- BaCoO2 (P3121): r²SCAN+U electron eff. mass (ab plane) 0.64 m0, conduction-band effective mass along c 0.61 m0
- BaMnCr<sub>2</sub>O<sub>8</sub> (P-3m1): HSE06 maximum absolute site-projected moment within Mn spheres 4.12 Bohr magnetons, maximum absolute site-projected moment within Cr spheres 0.14 Bohr magnetons
- MgC<sub>2</sub> (P4<sub>2</sub>/mnm): HSE06 computed lowest direct bandgap 3.99 eV, computed E<sub>g</sub>^SOC 3.77 eV
- Hf<sub>2</sub>MoPd (P4/mmm): r²SCAN resistivity–mean free path product along the worst axis 17.6 ×10⁻¹⁶ Ω m²
- Sr<sub>3</sub>Pt<sub>2</sub>Sn<sub>7</sub> (Cmmm): r²SCAN Sr 4d PDOS at E<sub>F</sub> (states/eV/Sr atom) 0.36, Pt 5d PDOS at E<sub>F</sub> (states/eV/Pt atom) 0.27, Sn 5s PDOS at E<sub>F</sub> (states/eV/Sn atom) 0.088, Sn 5p PDOS at E<sub>F</sub> (states/eV/Sn atom) 0.46
- YMoRu (Imma): r²SCAN ε<sub>1</sub> at 633 nm -7.2, absorptive part ε<sub>2</sub> of the complex permittivity for 633 nm light 36
- Hf<sub>2</sub>MoSi<sub>2</sub> (P4/mbm): r²SCAN minimum Si–Si interatomic distance 2.40 Å, first-neighbor distance r(Mo–Si) 2.62 Å, first-neighbor distance r(Hf–Si) 2.64 Å
- K<sub>2</sub>TaO<sub>3</sub>F (I4mm): r²SCAN average Bader volume of K 18.6 Å3, average Bader volume of Ta 9.2 Å3, average Bader volume of O 14.8 Å3, average Bader volume of F 15.8 Å3
- Zn<sub>5</sub>Ga<sub>2</sub>Al<sub>12</sub> (Immm): r²SCAN bare Drude plasma energy 8.89 eV, lowest bare plasma energy over all polarisations 8.59 eV, lowest bulk plasmon energy 14.94 eV, −ε<sub>1</sub>/ε<sub>2</sub> at 633 nm 0.71, solar absorptance α<sub>s</sub> (opaque) 13 %, T<sub>vis</sub> of a 10 nm film 7 %
- RhTe<sub>6</sub>Br<sub>3</sub> (R-3c): HSE06 computed lowest direct bandgap 1.90 eV, computed E<sub>g</sub>^SOC 1.37 eV, computed smallest direct gap including spin–orbit coupling (SOC) 1.50 eV
- CoVS<sub>3</sub> (P2<sub>1</sub>/m): r²SCAN+rVV10 46 component of the elastic stiffness tensor in Voigt notation -11.9 GPa
- YMg<sub>2</sub>Cu<sub>3</sub> (P6<sub>3</sub>/mmc): r²SCAN mean net atomic charge of Y from Bader analysis 1.60 e, mean net atomic charge of Mg from Bader analysis 1.47 e, mean net atomic charge of Cu from Bader analysis -1.51 e